Compound & Space group & Theory & Remark & Enthalpy of mixing ΔH$_{mix}$ from the C2/m end members Ba$_2$Bi$_2$O$_2$S$_3$ and Ba$_2$Bi$_2$O$_2$Te$_3$ [meV/atom] \\
\hline
Ba2Bi2O2TeS2 & C2/m & MS0 & doubtful: it includes the strain energy of another functional's geometry & 25.79 \\